isolated slab with 5 metal-atom layers built from bulk antipolar Pbca HfO₂ in the (211) orientation, reference cell for hkl: 10.0 × 5.2 × 5.0 Å, O → NH substitutions per face: 4 per 89 Å² | r²SCAN+rVV10 (remark: not checked against measurements) | mean bond distance from surface N to its 4 nearest-neighbor cations 2.11 Å | mean net Bader charge of surface N coordinated to 4 metal atoms -1.68 e | mean metal–ligand bond length of surface NH species attached to 3 metal centres 2.26 Å | average Bader charge of surface NH bonded to 3 cations -1.22 e | mean metal–ligand bond length of surface NH₂ species attached to 2 metal centres 2.30 Å | average Bader charge of surface NH₂ bonded to 2 cations -0.64 e